DFT results

1. Cr2WMoSr4O12 [I4/mmm, No. 139]: GGA-PBE (remark: not the ground state; doubtful: it includes the strain energy of another functional's geometry) mixing enthalpy with respect to P4/mmm Sr2MoCrO6 and P4/mmm Sr2WCrO6 -4.866 meV per atom